DFT results

Task: estimate the RPA+rSE@PBEsol//r2SCAN+rVV10 result for NH3 adsorbed on aminated monoclinic HfO2(001), with 3.8 bridging NH2 and 3.8 bridging OH per nm² (coverage 0.95 per nm², intact) (remark: not checked against measurements; the surface is metastable, as it has a lower form).
Answer: E_ads (negative for stable adsorption) -0.97 eV

Task: estimate the HSE06-D3//r2SCAN+rVV10 result for NH2 on α-cristobalite SiO2 (101) with 4.9 F per square nanometre (coverage 0.61 × 10¹⁴ cm⁻², molecular state) (remark: not checked against measurements).
Answer: E_ads (negative for stable adsorption) -0.27 eV

Task: estimate the r2SCAN+rVV10 result for adsorption of H2O on Ta-terminated θ-TaN(0001) (bare) (coverage 1.12 × 10¹⁴ cm⁻², molecular state) (remark: this method missed its lab check; the surface is metastable, as it has a lower form; at best metastable, as a reacted form is lower in r2SCAN+rVV10).
Answer: E_ads (negative for stable adsorption) -0.93 eV

Q: What does HSE06-D3//r2SCAN+rVV10 give for benzotriazole adsorbed on bare monoclinic WO3(001) (coverage 0.92 × 10¹⁴ cm⁻², molecular state)?
A: The E_ads (negative for stable adsorption) is -1.36 eV.

Task: estimate the rev-vdW-DF2//r2SCAN+rVV10 result for NH3/Ge(100)-(2×1)-H (one H bonded to each dimer atom) (coverage 0.78 × 10¹⁴ cm⁻², molecular state) (remark: not checked against measurements).
Answer: E_ads (negative for stable adsorption) -0.23 eV

Task: estimate the HSE06-D3//r2SCAN+rVV10 result for SiH(NMe2)3 adsorbed on a free monolayer of MoS2, with one top S in 16 missing (coverage 0.72 × 10¹⁴ cm⁻², molecular state) (remark: not checked against measurements; the gap nearly closes, so it's sensitive to the cell and method).
Answer: E_ads (negative for stable adsorption) -0.96 eV

Task: estimate the optB88-vdW//rev-vdW-DF2 result for SiH2I2 adsorbate on IrSi(011) with Si termination, indexed with axes b < a < c (remark: the same calculation in rev-vdW-DF2 missed its lab check; some starts fell apart, so it may be short-lived).
Answer: adsorption energy (negative values indicate binding) -0.80 eV and formation energy E_f with respect to gaseous HI, SiH4 and H2 -2.16 eV

Task: estimate the r2SCAN+rVV10 result for AsH3 on the bare (110) surface of rutile TiO2 (coverage 0.87 × 10¹⁴ cm⁻², molecular state) (remark: not checked against measurements; depends on the slab's thickness).
Answer: E_ads (negative for stable adsorption) -0.68 eV